TM run on MnFe3Co3Pt [P4mm] (remark: not the ground state; doubtful: it includes the strain energy of another functional's geometry) finished: ΔEf = -0.02 eV atom⁻¹